DFT results

1. LiHg2InS4(102) in I-4: r²SCAN+rVV10 surface energy σ 0.52 J m-2